At the HSE06 level, a missing oxygen atom near the interface of o-HfO₂(100) on a-SiO₂ (1.9 Å deep in the a-SiO₂ layer measured from interface 1, bonded to 2 Si) (remark: one site in one model; a metastable level; the defect moves or rebonds away from this site; not converged with the cell's size; this method missed its lab check) shows a transition level above valence band of orthorhombic HfO2 (+2/+1) of 4.18 eV, a transition level below conduction band of orthorhombic HfO2 (+2/+1) of 1.86 eV, a transition level above valence band of amorphous SiO2 (+2/+1) of 4.70 eV and a transition level below conduction band of amorphous SiO2 (+2/+1) of 2.77 eV.